formula & symmetry & functional & remark & enthalpy of mixing ΔH$_{mix}$ from the P21 end members SiGe and SnSi [meV atom⁻¹] \\
\hline
SnSi6Ge5 & P1 & r2SCAN & doubtful: it includes the strain energy of another functional's geometry & 10.72 \\
Sn$_{2}$Si$_{3}$Ge & P2$_{1}$, no. 4 & r2SCAN & doubtful: it includes the strain energy of another functional's geometry & -28.60 \\